First-principles data

Compound	Space group	Theory	Remark	Largest atomic magnetic moment [Bohr magnetons]	Volume magnetization μ0M [T]	Absolute DOS spin polarization at EF [%]	Energy gain of the FM state over the most stable alternative spin configuration [meV per magnetic atom]
Ti3AlO	Pm-3m	r2SCAN	the magnetic order is undecided	0.28	0.24	31	2
tetragonal dimanganese boride	I4/mcm	r2SCAN	-	2.62	0.03	39	-277